DFT results

Crystal & Space group & System & measured & Theory & Result \\
\hline
HgCd$_{35}$Te$_{24}$Se$_{12}$ & P-4m2, tetragonal & - & - & r2SCAN+rVV10 & crystallographic density D$_x$ 5.83 g cm⁻³; cohesive energy 2.48 eV per atom \\
caesium nitrate (CsNO$_3$) & Pnma, orthorhombic & - & CsNO3 (P31): density = 3685 kg/m³ (298 K) & r2SCAN+rVV10 & crystallographic density D$_x$ 3.65 g cm⁻³; cohesive energy 3.95 eV per atom \\
Ba$_2$PbHfO$_6$ & R-3, rhombohedral & - & - & r²SCAN & crystallographic density D$_x$ 8.32 g cm⁻³; ΔE vs. competing phases -1 meV per atom; cohesive energy 5.82 eV per atom \\
Cu$_7$S & P4/nmm, tetragonal & - & - & r2SCAN+rVV10 & crystallographic density D$_x$ 7.80 g cm⁻³; ΔE vs. competing phases 50 meV per atom; cohesive energy 4.02 eV per atom; density of states at the Fermi energy 0.47 per eV per atom \\
CaZn$_4$Se$_5$ & P2$_1$3, cubic & - & - & r2SCAN+rVV10 & crystallographic density D$_x$ 5.05 g cm⁻³; cohesive energy 3.29 eV per atom \\
MnTi3O8 & P-4m2 & - & - & r²SCAN & crystallographic density D$_x$ 4.06 g cm⁻³; ΔE vs. competing phases 32 meV per atom; cohesive energy 6.30 eV per atom \\
W2As3S4 & P312 & - & - & vdW-DF-cx & crystallographic density D$_x$ 6.18 g cm⁻³; ΔE vs. competing phases 40 meV per atom \\
Ti$_2$InBi & P4/nmm, tetragonal & without spin polarization & - & r²SCAN & crystallographic density D$_x$ 7.28 g cm⁻³; cohesive energy 3.48 eV per atom; density of states at the Fermi energy 1.631 per eV per atom \\
RbMnCoAs$_2$ & I-4m2, tetragonal & - & - & r²SCAN & crystallographic density D$_x$ 5.11 g cm⁻³; ΔE vs. competing phases 19 meV per atom; cohesive energy 3.36 eV per atom; density of states at the Fermi energy 0.28 per eV per atom \\
B$_2$AsP & I-42d, tetragonal & - & - & r²SCAN & crystallographic density D$_x$ 4.19 g cm⁻³; ΔE vs. competing phases 17 meV per atom; cohesive energy 4.95 eV per atom \\
HeSc$_2$Hf$_3$N$_6$ & C2/m, monoclinic & - & - & r²SCAN & crystallographic density D$_x$ 8.48 g cm⁻³; cohesive energy 6.38 eV per atom \\
zinc silicon diarsenide (ZnSiAs$_2$) & P-42c, tetragonal & - & ZnSiAs2 (chalcopyrite, I-42d): density = 4.7 g/cm³ & r²SCAN & crystallographic density D$_x$ 4.71 g cm⁻³; ΔE vs. competing phases 24 meV per atom; cohesive energy 3.23 eV per atom \\
Hf$_3$TeSe$_5$ & P31m, trigonal & - & - & r2SCAN+rVV10 & crystallographic density D$_x$ 7.38 g cm⁻³; ΔE vs. competing phases 7 meV per atom; cohesive energy 5.45 eV per atom \\
Ca$_3$Zn$_4$Ga$_7$ & Immm, orthorhombic & - & - & r²SCAN & crystallographic density D$_x$ 5.49 g cm⁻³; ΔE vs. competing phases 57 meV per atom; cohesive energy 2.67 eV per atom; density of states at the Fermi energy 0.28 per eV per atom \\
W$_3$MoSe$_2$S$_6$ & P6$_3$/mmc, hexagonal & - & - & r2SCAN+rVV10 & crystallographic density D$_x$ 7.35 g cm⁻³; ΔE vs. competing phases 13 meV per atom; cohesive energy 5.45 eV per atom \\
caesium tantalate (CsTaO$_3$) & P4mm, tetragonal & - & - & r2SCAN+rVV10 & crystallographic density D$_x$ 6.79 g cm⁻³; cohesive energy 6.38 eV per atom \\
NaLiSc$_2$Hf$_4$S$_{12}$ & Cm, monoclinic & - & - & r²SCAN & crystallographic density D$_x$ 4.29 g cm⁻³; ΔE vs. competing phases 11 meV per atom; cohesive energy 5.47 eV per atom \\
CuCo$_2$InS$_4$ & I-42m, tetragonal & - & - & r²SCAN & crystallographic density D$_x$ 4.52 g cm⁻³; ΔE vs. competing phases -3 meV per atom; cohesive energy 4.02 eV per atom \\
Ba$_3$InO & Pm-3m, cubic & - & - & r²SCAN & crystallographic density D$_x$ 5.38 g cm⁻³; ΔE vs. competing phases -24 meV per atom; cohesive energy 3.67 eV per atom; density of states at the Fermi energy 0.68 per eV per atom \\
RbZn$_3$GaS$_5$ & C2/c, monoclinic & - & - & r²SCAN & crystallographic density D$_x$ 3.79 g cm⁻³; ΔE vs. competing phases 0 meV per atom; cohesive energy 3.37 eV per atom \\
YAl$_3$Te$_6$ & P2/m, monoclinic & - & - & r2SCAN+rVV10 & crystallographic density D$_x$ 4.69 g cm⁻³; ΔE vs. competing phases 90 meV per atom; cohesive energy 3.79 eV per atom \\
CsLa$_8$AlTi$_3$Ta$_8$O$_{40}$ & P-1, triclinic & - & - & r²SCAN & crystallographic density D$_x$ 5.95 g cm⁻³; ΔE vs. competing phases 105 meV per atom; cohesive energy 7.07 eV per atom \\
Ca3V2O8 & C2/m & - & Ca3V2O8 (II, trigonal, R3c): density = 3.172 g/cm³ & r²SCAN & crystallographic density D$_x$ 3.46 g cm⁻³; ΔE vs. competing phases 17 meV per atom; cohesive energy 6.02 eV per atom \\
AcRuO3 & Pnma & - & - & r²SCAN & crystallographic density D$_x$ 9.55 g cm⁻³; ΔE vs. competing phases 54 meV per atom; cohesive energy 6.04 eV per atom; density of states at the Fermi energy 0.44 per eV per atom \\
CaTb$_3$Y$_{12}$N$_{16}$ & Im-3m, cubic & - & - & r²SCAN & crystallographic density D$_x$ 6.36 g cm⁻³; ΔE vs. competing phases 17 meV per atom; density of states at the Fermi energy 0.19 per eV per atom \\
RbSc$_7$Ta$_2$B$_{16}$O$_2$ & P2/m, monoclinic & - & - & r2SCAN+rVV10 & crystallographic density D$_x$ 5.58 g cm⁻³; ΔE vs. competing phases 37 meV per atom; cohesive energy 6.71 eV per atom; density of states at the Fermi energy 0.16 per eV per atom \\
La$_3$CuO$_6$ & P2/m, monoclinic & - & - & r2SCAN+U & crystallographic density D$_x$ 6.43 g cm⁻³; ΔE vs. competing phases 8 meV per atom \\
Ba5SrMg2Si4O16 & C2 & - & - & r²SCAN & crystallographic density D$_x$ 5.01 g cm⁻³; ΔE vs. competing phases 25 meV per atom; cohesive energy 6.04 eV per atom \\
Ta$_2$Fe$_3$Ge$_2$ & R3m, rhombohedral & - & - & r²SCAN & crystallographic density D$_x$ 11.71 g cm⁻³; ΔE vs. competing phases 98 meV per atom; cohesive energy 5.52 eV per atom \\
Al3(CN2)3N & R3 & - & - & r²SCAN & crystallographic density D$_x$ 2.00 g cm⁻³; ΔE vs. competing phases 150 meV per atom; cohesive energy 5.77 eV per atom \\
cubic BZO & - & - & density = 6.26 g/cm³ (cubic, theoretical (X-ray) density) & r²SCAN & crystallographic density D$_x$ 6.18 g cm⁻³; ΔE vs. competing phases -52 meV per atom; cohesive energy 6.85 eV per atom \\
Sc$_{15}$VRu$_8$OsPt$_7$ & Cm, monoclinic & - & - & r²SCAN & crystallographic density D$_x$ 9.68 g cm⁻³; ΔE vs. competing phases 49 meV per atom; cohesive energy 6.03 eV per atom; density of states at the Fermi energy 0.25 per eV per atom \\